Compound & Symmetry & Theory & 450 nm reflectance [%] & 550 nm reflectance [%] & 633 nm reflectance [%] & 650 nm reflectance [%] \\
\hline
Ca2ScZrSb4 & P2/m & r2SCAN+rVV10 & 30 & 32 & 40 & 42 \\